| compound | symmetry | case | method | result |
|---|---|---|---|---|
| orthorhombic Ca2IrPdZn | Imm2 | (100) slab, 4.2-Å-thick slab | r2SCAN-L | electronic DOS in a window of about ±0.2 eV centered on the Fermi energy 0.558 states/eV per atom |
| rhombohedral PdNi2Ge4 | R-3m | neutral vacant Ge site (Va_Ge) (10-fold site), supercell of 28 atoms | r²SCAN | electronic DOS in a window of about ±0.4 eV centered on the Fermi energy 0.339 states/eV per atom |